At the r2SCAN meta-GGA level, Hf36C30N in C2/m (no spin) shows a volume per atom of 13.4 A^3/atom.

According to r2SCAN meta-GGA, GdHg2 in P6/mmm has a volume per atom of 24.1 A^3/atom.

At the r2SCAN meta-GGA level, BiGeTe3 in P-31m shows a volume per atom of 35.9 A^3/atom.

According to r2SCAN meta-GGA, Zn7Ta8MoO28 in P1 has a volume per atom of 12.6 A^3/atom.